DFT results

[HSE06+D3(BJ)-ATM] Bi₄SbO₄I (C2/m): theoretical bandgap = 0.00 eV
[r²SCAN] Ta₂AsP (Imm2), +4.5% shear deformation between [010] and [100]: theoretical bandgap = 0.00 eV